Compound	Space group	System	Theory	Result
C16Co2F24Se8	P-1	-	DFT (LDA)	largest local spin magnetic moment μ_spin 0.000 μ_B
MgCdCoAs2O8	P1	(001) in-plane biaxial strain of +1.6%	HLE17	largest local spin magnetic moment μ_spin 2.667 μ_B
RbErS2	R-3m	pressure: 6 GPa	PBEsol+SOC	largest local spin magnetic moment μ_spin 2.633 μ_B; magnitude of the largest atomic orbital magnetic moment 4.078 μ_B
Fe4Co4PtNi	Amm2	pressure: 5 GPa	DFT-PBEsol	largest local spin magnetic moment μ_spin 2.570 μ_B
Pr2Zr2O5S2	I4/mmm	(001) in-plane biaxial strain of +1.5%	DFT-HSE06	largest local spin magnetic moment μ_spin 1.904 μ_B
SrCu3Ge4O12	Im-3	(001) in-plane biaxial strain of +2%	HSEsol	largest local spin magnetic moment μ_spin 0.737 μ_B
Na2CuF4	P21/c	+2.4% equibiaxial strain in (010), other strain components zero	DFT-PBEsol	largest local spin magnetic moment μ_spin 0.701 μ_B; mean in-plane stress (negative in compression) 2.388 GPa
HfMo2TiO8	P2/m	-	DFT-HSE06	largest local spin magnetic moment μ_spin 1.700 μ_B